Calculated properties

TaTi₃Si₄ (Pmmm, no. 47) | LAK | density of states within about 0.4 eV of the Fermi level 0.508 states/eV per atom